Computed values

* Ti3IrCuIn3 in P-6: PET-MAD-S 1.6 (machine-learned potential) G_H 57.09 GPa, Hill-averaged Young's modulus 145.6 GPa, elastic stiffness constant C11 183.6 GPa, elastic stiffness constant C12 67.12 GPa, elastic stiffness constant C13 83.04 GPa, elastic stiffness constant C33 141.5 GPa